Simulation summary

## ScReNi$_{4}$ in F$\bar{4}$3m
DFT-PBEsol results
magnetic moment: 0.38 μB/atom